r2SCAN+D3(BJ) predicts that In3GaB4As6Sb2 (space group No. 1) (remark: doubtful: it includes the strain energy of another functional's geometry) has an E_mix (ref. In2B2As3Sb and Ga2B2As3Sb, both Cm) of 0.906 meV atom⁻¹.